Calculated properties

We ran optB88-vdW//rev-vdW-DF2 on SiH₂Cl₂ on Si-terminated NbSi₂(101̄2) with 3.9 preadsorbed N(CH₃)₂ per nm² (lateral cell area: 1.53 nm²) (remark: a rough estimate, and no saddle; the path's top lies elsewhere) and found that its ΔE_pen of the molecule through the layer, relative to the free gas-phase molecule is 0.16 eV.

When MoH2Cp2 adsorbed on Si-terminated tetragonal MoSi2(112) precovered with 4.8 CH3 per nm² (lateral cell area: 1.65 nm²) is calculated with r²SCAN+rVV10//rev-vdW-DF2 (remark: a rough estimate, and no saddle), the ΔE_pen of the molecule through the layer, relative to the free gas-phase molecule is 0.20 eV.